Computed values

At the DFT-r2SCAN level, a Zn atom (with a share of the trapped electrons; neighbours O at 1.92, 1.95 and 2.29 Å; nearest metal Zn at 2.43 Å; 2.55 Å from the defect) at interstitial H (charge -1; as a hydroxyl; nearest metals Zn at 2.4 Å, Zn at 2.4 Å, Zn at 2.5 Å, Zn at 2.6 Å and Zn at 2.6 Å) in amorphous In-Zn oxide (In:Zn = 1:5) (remark: such values missed their lab check; a learned potential made the glass; it may ionize in a larger cell; metals trap two of the electrons, and in HSE06 such forms are almost never as stable as charge +1; includes a lasting rearrangement of the glass) shows a ⁶⁷Zn quadrupolar coupling constant C_Q of 33.5 MHz and a η (EFG) of 0.48. According to LAK on r2SCAN geometries, a Zn atom (bonded to 4 O; 3.87 Å from the defect) at an O vacancy holding one H (charge +1; as H on metal; the missing O was bonded to 4 Zn; nearest metals Zn at 1.9 Å, Zn at 2.0 Å, Zn at 2.0 Å, Zn at 2.4 Å and Zn at 3.1 Å) in amorphous Ga-Zn oxide (Ga:Zn = 1:5) (remark: such values missed their lab check; a learned potential made the glass) has a ⁶⁷Zn quadrupolar coupling constant C_Q of -14.0 MHz. At the HSE06 on r2SCAN geometries level, a Zn atom (bonded to 4 O; 2.46 Å from the defect) at an O vacancy holding two H (charge 0; as two H on metals; the missing O was bonded to 2 In and 1 Zn; nearest metals Zn at 1.8 Å, In at 1.9 Å, In at 2.4 Å, In at 3.1 Å and Zn at 3.6 Å) in In-Zn-O in the amorphous phase (In:Zn at. ratio 1:2) (remark: such values missed their lab check; a learned potential made the glass) shows a ⁶⁷Zn quadrupolar coupling constant C_Q of -19.2 MHz. At the HSE06 on r2SCAN geometries level, a Zn atom (bonded to 4 O; 2.55 Å from the defect) at interstitial H (charge -1; as a hydroxyl; nearest metals Zn at 2.4 Å, Ga at 2.4 Å, Zn at 2.5 Å, Zn at 2.6 Å and Ga at 2.6 Å) in a-In–Ga–Zn–O with cation ratio In:Ga:Zn = 1:3:6 (remark: such values missed their lab check; a learned potential made the glass; metals trap two of the electrons, and in HSE06 such forms are almost never as stable as charge +1; includes a lasting rearrangement of the glass) shows a ⁶⁷Zn quadrupolar coupling constant C_Q of -15.0 MHz. At the HSE06 on r2SCAN geometries level, a Zn atom (bonded to 5 O; 3.40 Å from the defect) at an O vacancy (charge 0; the missing O was bonded to 1 In and 2 Zn; nearest metals Zn at 1.2 Å, In at 1.8 Å, Zn at 2.5 Å, Zn at 3.3 Å and Zn at 3.3 Å) in a-In–Ga–Zn–O with cation ratio In:Ga:Zn = 2:1:3 (remark: such values missed their lab check; a learned potential made the glass) shows a ⁶⁷Zn quadrupolar coupling constant C_Q of -6.4 MHz.